Simulation summary

PET-MAD-S 1.6 (machine-learned potential) predicts that Cu₂ZnPbO₄ in C2/m has a VRH shear modulus G of 34.38 GPa, an E_VRH of 94.20 GPa, a VRH Poisson's ratio of 0.370, a polycrystalline longitudinal sound velocity of 4.813 km/s, a vt (polycrystal) of 2.186 km/s and an elastic Debye temperature θD of 309.1 K.

PET-OMAD-S (machine-learned potential) predicts that B2CSe in I-42d has a VRH shear modulus G of 182.8 GPa, an E_VRH of 419.5 GPa, a C11 of 410.7 GPa, a C12 of 72.30 GPa, a C13 of 102.1 GPa and a C33 of 411.4 GPa.

GGA-PBEsol gives BaSnS₃ in R3̄c a VRH shear modulus G of 12.23 GPa, an E_VRH of 34.45 GPa, a C11 of 95.39 GPa, a C12 of 62.17 GPa and a C13 of 42.93 GPa.

GGA-PBEsol gives Y2Zr3Zn2 in R3m a VRH shear modulus G of 37.88 GPa, an E_VRH of 98.06 GPa, a C11 of 143.0 GPa, a C12 of 59.17 GPa, a C13 of 43.14 GPa and a C33 of 139.7 GPa.

MACE-MPA-0 (machine-learned potential) predicts that Zr₄AgCu in Cmmm has a VRH shear modulus G of 39.19 GPa, an E_VRH of 104.9 GPa, a VRH Poisson's ratio of 0.339, a polycrystalline longitudinal sound velocity of 4.713 km/s, a vt (polycrystal) of 2.328 km/s and an elastic Debye temperature θD of 284.2 K.

GGA-PBEsol predicts that HgInF₅ in Cmcm has a VRH shear modulus G of 15.81 GPa, an E_VRH of 43.77 GPa, a frequency of the highest optical mode at Γ in the computed cell of 501.5 cm-1, a VRH Poisson's ratio of 0.385, a polycrystalline longitudinal sound velocity of 3.555 km/s and a vt (polycrystal) of 1.539 km/s.

MACE-MPA-0 (machine-learned potential) predicts that Sc₂SbAsO₆ in R3m has a VRH shear modulus G of 34.03 GPa, an E_VRH of 89.86 GPa, a C11 of 183.6 GPa, a C12 of 93.29 GPa, a C13 of 42.99 GPa and a C33 of 92.80 GPa.

r²SCAN predicts that zinc-blende GaSb in F-43m has a VRH shear modulus G of 33.01 GPa, an E_VRH of 81.73 GPa, a C11 of 82.88 GPa, a C12 of 36.54 GPa, a C44 of 41.84 GPa and a VRH Poisson's ratio of 0.238. In experiments on GaSb (F-43m), the shear modulus is 35.4 GPa (zincblende, isotropic polycrystal average), the Young's modulus is 88 GPa (zincblende, isotropic polycrystal average), the C11 is 88 GPa, the C12 is 40.4 GPa (cubic, 298 K), the C44 is 43.3 GPa (cubic, 298 K) and the Poisson's ratio is 0.31 (zincblende).

MACE-MPA-0 (machine-learned potential) gives SrGa2O4 in Fd-3m a VRH shear modulus G of 28.90 GPa, an E_VRH of 80.38 GPa, a C11 of 133.1 GPa, a C12 of 117.2 GPa, a C44 of 63.09 GPa and a VRH Poisson's ratio of 0.391.

PET-OMat-S (machine-learned potential) gives RuGaGe in F4̄3m a VRH shear modulus G of 17.29 GPa, an E_VRH of 49.45 GPa, a C11 of 136.4 GPa, a C12 of 108.8 GPa, a C44 of 20.10 GPa and a VRH Poisson's ratio of 0.430.

PET-OMat-S (machine-learned potential) predicts that HfNbSn in I4mm has a VRH shear modulus G of 63.11 GPa, an E_VRH of 162.6 GPa, a C11 of 178.8 GPa, a C12 of 131.1 GPa, a C13 of 73.90 GPa and a C33 of 236.9 GPa.

PET-OMAD-S (machine-learned potential) predicts that Ba₂Nb₂O₇ in C2/m has a VRH shear modulus G of 16.18 GPa, an E_VRH of 43.94 GPa, a VRH Poisson's ratio of 0.357, a polycrystalline longitudinal sound velocity of 4.120 km/s, a vt (polycrystal) of 1.940 km/s and an elastic Debye temperature θD of 239.1 K.